Computed values

According to LC-ωPBE-D3(BJ)/SMD//B3LYP-D4, Si–Si bond scission by NH2O⁻ in water for the silicon model cluster SiHF2–SiH3 (explicit solvation by 3 further H2O, 1 mol dm⁻³ etchant, by an associative mechanism) (remark: this method missed its lab check; in ωB97M-V/SMD it lies below a neighboring minimum, so is no barrier from that side) has a Gibbs energy of the second transition state relative to the separated reactants (Si-O forms, 25 °C) of -14.5 kJ/mol and a Gibbs energy of the third transition state relative to the separated reactants (H transfer, 25 °C) of -14.9 kJ/mol.

At the harmonic transition-state theory on r2SCAN+rVV10//rev-vdW-DF2 level, formation of cyclo[C(CH)CHCHCHCH]* and H* from cyclo[C(CH2)CHCHCHCH]* on the Rh(100) facet (remark: the same calculation in rev-vdW-DF2 missed its lab check on barriers) shows a log10 of the forward rate constant in s⁻¹ (200 °C) of 5.7, a log10 of the forward rate constant in s⁻¹ (300 °C) of 6.9, a log10 of the forward rate constant in s⁻¹ (400 °C) of 7.8, a log10 of the backward rate constant in s⁻¹ (300 °C, per site at unit coverages) of 7.5 and a log10 of the reaction probability per collision from the gas (300 °C) of 0.0.

At the r2SCAN meta-GGA level, Ar diffusing interstitially in O2 Ru1 [P4_2/mnm, No. 136] (at the highest-energy transition state for diffusion along [001], Ar coordinated by 6 O and 6 Ru) (remark: run without spin, though r2SCAN would give the crystal moments) shows a shortest Ar-O distance of 2.25 Å, a shortest Ar-Ru distance of 2.36 Å, a distance of Ar from the nearest ideal O site of 1.63 Å and a length of Ar's hop of 0.70 Å.

At the DD-PBE0 on HSE06 geometries level, Nb on Hf's site next to Si on Hf's site in monoclinic HfO2 [P21/c] (charge -1, spin 1, about C1 symmetry, nucleus: O with 2 Hf at 2.01 to 2.07 Å and 1 Nb at 2.15 Å, 2.15 Å from the atom with the most spin) shows an isotropic ¹⁷O hyperfine coupling a of 2.16 MHz, an axial ¹⁷O hyperfine coupling b (A∥ = a + 2b) of -1.90 MHz, a quadrupole coupling eQVzz/h of ¹⁷O of -1.61 MHz and a net spin on the atom (in its Voronoi cell) of 0.071 electrons.

According to RPBE//r2SCAN+rVV10, the ligand transfer F* + NbCl5 → Cl* + NbFCl4, which hands Cl to a top Al atom (originally bonded to 6 F) on six-coordinate site of α-AlF3(01-12) (A = 1.92 nm² per surface cell) (remark: r2SCAN+rVV10 missed its lab check on barriers; a higher saddle may lie on the way; a lower path may exist) has an activation barrier (from the adsorbed state) of 1.07 eV, a transition-state energy (relative to the separated reactants) of 0.87 eV and a reverse barrier (from the adsorbed products) of 0.97 eV.

According to LAK on r2SCAN geometries, crystalline Si3Ge (P-4m2) with 1.9×10²⁰ cm⁻³ of C impurities at 1.56% Ge-site occupancy (ordered alloy, neutral dopants in a periodic supercell, undoped r2SCAN lattice parameters, without SOC) (remark: not checked against measurements) has an energy of the conduction valley at 0.33 of the way from Γ to Z relative to the band edge (undoped host) of 0.156 eV and a change on doping in the energy of the conduction valley at 0.33 of the way from Γ to Z relative to the band edge of -0.003 eV.

According to r2SCAN meta-GGA, a Br_N center in Al3 N4 Y1 [Cm, No. 8] (chemically ordered alloy, 2a site, 4 Al neighbors, mean bond length 2.02 Å) (remark: this charge state isn't settled) has a distance from the Br atom to its nearest neighbour, Al (charge 0) of 2.63 Å and a displacement of the Br atom from the lattice site (charge 0) of 0.08 Å.

According to r2SCAN+rVV10//rev-vdW-DF2, dissociation of adsorbed Si2Cl6 into 2 adsorbed SiCl3 on the Co/Si-terminated CoSi2(110) surface (remark: not checked against measurements) has a reaction energy (each species adsorbed separately) of -1.75 eV.

At the HISS level, a Si dangling bond (backed by three O) near the interface of SiO2 on Si(110) (4.3 Å into the amorphous SiO2 from interface 2, total charge 0, reaction: Si-H + HCl → Si-Cl + H2) (remark: one path at one site in one model; the reactants have a lower arrangement; not checked against measurements) shows an energy of the initial state relative to the neutral passivated site alone and HCl in the gas of 1.15 eV.

According to r2SCAN meta-GGA, a Zr_i center in hafnon (HfSiO4) (at the global minimum of its migration energy profile) (remark: not checked against measurements) has a relaxation volume (charge +2, Fermi level at the valence band top) of 15.9 Å³ and a relaxation volume (charge +2, Fermi level at the conduction band bottom) of 23.9 Å³.

According to PBEsol ΔSCF on HSE06 geometries, an O atom (bonded to 2 Al at 1.76 to 1.82 Å and 1 Ga at 1.96 Å; 0.9 Å into the amorphous Al2O3 from the interface) in a stack of all-amorphous Al2O3-on-InGaZnO4 stack (remark: atoms' shifts narrowly missed their lab check; one small model of the interface) has a core-level O 1s binding-energy shift (relative to the mean line inside the amorphous Al2O3) of -0.57 eV, an initial-state part of the O 1s shift (relative to the mean line inside the amorphous Al2O3) of -0.24 eV and a final-state (screening) part of the O 1s shift (relative to the mean line inside the amorphous Al2O3) of -0.33 eV.

According to ωB97X-D3(BJ), Ta(CH3)Cl2I2 + HI → TaCl2I3 + CH4 (gas-phase protonolysis) has a Ta-I distance (new bond in the first product) of 2.61 Å, a Ta-I Mayer bond order (new bond in the first product) of 1.25, a Hirshfeld charge on the Ta in the first product of 0.42 e, a H-C distance (new bond in the second product) of 1.10 Å and a H-C Mayer bond order (new bond in the second product) of 1.00.

According to harmonic transition-state theory on RPBE//rev-vdW-DF2, the surface reaction SiH2I2* → SiH2I* + I* on CoSi (100), Co/Si-terminated, carrying 5.1 I per nm² beforehand (lateral cell area: 1.17 nm²) (remark: it may split as it lands; the layer rearranges into a higher form than its reference, and a lower one may exist; the search may have missed a lower arrangement of the layer; only an estimate, as no saddle converged; the reactant is unbound in this method, so this means little) has a log10 of the forward rate constant in s⁻¹ (200 °C) of -16.2, a log10 of the forward rate constant in s⁻¹ (300 °C) of -11.4 and a log10 of the forward rate constant in s⁻¹ (400 °C) of -7.9.

At the r2SCAN with semicore states level, a Ga atom (bonded to 4 O at 1.82 to 1.87 Å) (the higher in coupling of 2 such) in amorphous 1:4:1 indium-gallium-zinc oxide (quenched structure 8, no defects) (remark: such values missed their lab check; a learned potential made the glass) shows a quadrupole coupling C_Q of ⁷¹Ga of 14.0 MHz.

At the r2SCAN-D4/SMD//B3LYP-D4 level, the scission of the Si-N bond of Si(NH2)2(OH)-N(SiH3)2 (a Si3N4 model cluster) by H2F3⁻ in aqueous solution (explicit solvation by 3 further H2O, 1 mol dm⁻³ etchant, by an associative mechanism) (remark: this method missed its lab check; the change with temperature is unreliable; probably overstates the barrier, as another protonated group would leave first; ωB97M-V's Si-N barriers are far below those from measured etch rates) shows a log10 of the Eyring rate per bond in s⁻¹ (80 °C, 1 mol/L of etchant) of 1.8.

At the RPBE + defect scattering theory level, the rearranged configuration of C initially on the Ir site in Al3 Ir1 [P6_3/mmc, No. 194] (remark: not checked against measurements; the lattice has imaginary phonons in one or more functionals; may not be converged with the cell's size; a host atom left its site as it relaxed; may depend on the cell's size) shows a residual resistivity in the dilute limit (averaged over directions) of 93.2 μΩ cm per at.%.

According to HSE06 ΔSCF on r2SCAN+rVV10 geometries, a surface C atom (bonded to 3 C, and to Hf of the adsorbate; 0.2 Å above the adsorbate-free surface's top heavy atom) beside intact adsorbed HfCl4 on bare diamond(100), with symmetric dimers (2×1) (coverage 0.99 per nm²) (remark: its lab check passed, but had no case like this; a lower magnetic state wasn't used) has a core-level C 1s binding energy (from the vacuum level of the adsorbate-free surface, calibrated to one measured line) of 289.60 eV and a core-level C 1s binding-energy shift (relative to the substrate's own line) of -1.40 eV.

At the r2SCAN+rVV10 level, a substrate-free TiO2 film (tetragonal rutile, P42/mnm) with (100) orientation and 6 layers of cations (2×2 slab, both faces treated alike, 1 × (2 N substituting 3 O) per face, per 54 Å² cell) (remark: not checked against measurements) shows a polar displacement of the cations relative to the anions in the film's middle (in-plane magnitude) of 0.037 Å and a polar displacement of the cations relative to the anions in the film's middle (out-of-plane magnitude) of 0.001 Å.

According to RPBE on r2SCAN geometries, dissolved Ir in HfB2 [P6/mmm] (rich limits set by the pure elements or spontaneous vacancies, ignoring other compounds) (remark: not checked against measurements; may not be converged with the cell's size; this route is in doubt) has an equilibrium activation energy of diffusion as an interstitial, from its most stable site (Hf-rich) of 9.10 eV and an equilibrium activation energy of diffusion as an interstitial, from its most stable site (B-rich) of 9.95 eV.

According to r2SCAN meta-GGA, a Cr_i center in N1 Zr1 [Fm-3m, No. 225] has a Bader charge of Cr of 0.56 e, a magnetic moment of Cr of 0 μB, a relaxation volume of 17.2 Å³, a shortest Cr-N distance of 1.94 Å and a shortest Cr-Zr distance of 2.05 Å.

According to DD-PBE0 on HSE06 geometries, Ga on Mg's site next to Na on Mg's site in MgO [Fm-3m] (charge -1, spin 1/2, about C2v symmetry, nucleus: Mg with 6 O at 2.07 to 2.14 Å, 4.15 Å from the atom with the most spin, mean of 2 alike) (remark: this charge is never the stable one) has a quadrupole coupling eQVzz/h of ²⁵Mg of -1.67 MHz and a net spin on the atom (in its Voronoi cell) of 0.009 electrons.

According to DD-r2SCAN, a vanadium-on-Ge substitution in rutile GeO2 (total magnetic moment 1 μB for q = 0 and 2 μB for q = -1) (remark: such values missed their lab check) has an emission width at 0 K (electron capture at charge 0) of 0.66 eV and an emission width at 0 K (hole capture at charge -1) of 0.66 eV.

At the HSE06 + one-dimensional multiphonon theory level, the (V_O + Al_Ga) complex in Ga1 In1 O4 Zn1 [P2/m, No. 10] (with an ordered cation distribution, O site with local environment 1 Ga + 3 In, mean neighbour distance 2.15 Å, net spin moment 1 μB when the charge is +1 and 0 μB when it is 0, in a metastable geometry when it is 0) (remark: one charge is never the lowest (negative U); the pair isn't bound at some charges; such values missed their lab check badly, and real capture can be far faster) shows a direct multiphonon capture cross-section at 300 K (electron capture at charge +1) of 3.3e-14 cm², a direct multiphonon capture cross-section at 150 K (electron capture at charge +1) of 5e-15 cm², a direct multiphonon capture coefficient at 300 K (electron capture at charge +1) of 7.7e-07 cm³/s and an activation energy of the capture cross-section near 300 K (electron capture at charge +1) of 0.06 eV.

According to TASK, a near-interface V_Ga at Al2SiO5/GaN(0001) (GaN side of interface 1, the Ga-face (0001) of GaN facing Al2SiO5, 0.8 Å in, 3 N and 1 O neighbours) (remark: one site in one model; a metastable level in HSE06; the defect moves or rebonds away from this site; includes a wider rearrangement of the stack; not converged with the cell's size; a broken-symmetry spin state; the same calculation in HSE06 missed its lab check) has a transition level above valence band of GaN (+3/0) of 0.81 eV.

According to r2SCAN on HSE06 geometries, the (Ga_Si + B_Si) complex in 4H-SiC [P6_3mc, No. 186] (4H polytype, charge -1, spin 1/2, on the hexagonal site of Si and the hexagonal site of Si, about C1 symmetry, nucleus: Ga with 4 C at 1.98 to 2.15 Å, part of the defect, 2.15 Å from the atom with the most spin) has a quadrupole coupling eQVzz/h of ⁶⁹Ga of 43.1 MHz and a net spin on the atom (in its Voronoi cell) of 0.056 electrons.

At the r2SCAN+rVV10 level, adsorbed O2 on β-Si3N4(0001) terminated with 6.0 Cl plus 6.0 NH per nm² (0.67 intact molecules per nm²) shows a shortest nonbonded distance from adsorbate O to surface Cl of 3.38 Å and a largest change in O-O bond length on adsorption of 0.001 Å.

According to transition-state theory on PBEsol with r2SCAN+rVV10's prefactor, a lone Na ad-atom on Ir(111) (remark: the same calculation in r2SCAN+rVV10 missed its lab check on barriers; only a scale, as the barrier is under 3 kT) has a rate per path of hopping in the easiest direction (25 °C) of 5.6e+11 s⁻¹, a rate per path of hopping in the easiest direction (100 °C) of 6.5e+11 s⁻¹, a rate per path of hopping in the easiest direction (250 °C) of 7.8e+11 s⁻¹ and a rate per path of hopping in the easiest direction (400 °C) of 8.6e+11 s⁻¹.

At the r2SCAN meta-GGA level, layered hexagonal AlN (layers constrained to be planar) doped with 12.5% Mg on the cation sublattice and charge-compensated by 4.17% vacancies on the N sublattice (zero stress, one Al42Mg6N46 special quasirandom structure (SQS)) (remark: the same calculation in HSE06 missed its lab check) shows a theoretical band gap (counting any defect levels) of 0.55 eV.

At the LAK on r2SCAN geometries level, an O atom (bonded to 2 In and 1 Ga; to 2 In and 2 Ga without the defect; 3.89 Å from the defect) at an O vacancy holding one H (charge -1; as H on metal; the missing O was bonded to 2 Ga and 1 Zn; nearest metals Ga at 1.5 Å, Ga at 1.6 Å, Zn at 2.0 Å, Ga at 3.5 Å and Zn at 3.5 Å) in amorphous In-Ga-Zn oxide (In:Ga:Zn = 1:3:2) (remark: such values missed their lab check; a learned potential made the glass; metals trap two of the electrons, and in HSE06 such forms are almost never as stable as charge +1; the sign means little, as η is near 1) shows a quadrupole coupling C_Q of ¹⁷O of -3.36 MHz.

At the HSE06 hybrid DFT level, interstitial H near the Al2O3/GaAs(001) interface, the GaAs being As-terminated (4.4 Å into the amorphous Al2O3 from interface 1, the upper As-terminated (001) face of GaAs against Al2O3, bonded to 1 O at charge +1, bonded to 1 Al at charge -1) (remark: one site in one model; its depth differs with its charge) shows a net spin moment (charge state -1) of 0.00 μB, a length of the H atom's shortest bond, to Al (charge state -1) of 1.700 Å and an intrinsic atomic orbital (IAO) charge of the H atom (charge state -1) of -0.28 e.

According to LAK on r2SCAN geometries, Pb-doped 4H-SiC (P6₃mc, 1.56% of C sites substituted, 7.6×10²⁰ cm⁻³) (charge-neutral periodic doping, hexagonal site bonded to 4 silicon atoms, cell fixed to the undoped r2SCAN lattice, dopant site symmetry 3m, no spin-orbit interaction) (remark: not checked against measurements; another form is close in energy, and other methods may prefer it) has a theoretical mean energy of the Pb p level in the gap (above the valence band edge) of 1.04 eV, a theoretical bottom of the Pb p level in the gap (above the valence band edge) of 0.84 eV, a theoretical top of the Pb p level in the gap (above the valence band edge) of 1.35 eV, a filling of the Pb p level in the gap of 100 % and a share on Pb of the Pb p level in the gap of 32 %.

At the r2SCAN meta-GGA level, N at the Σ17 (410)[001] symmetric tilt grain boundary in fcc Cu (one solute atom per 0.79 nm²) (remark: not checked against measurements) shows a free-surface segregation energy from an interstitial site in bulk Cu (negative if bound) (solute at its most stable site on either fracture surface) of -1.51 eV.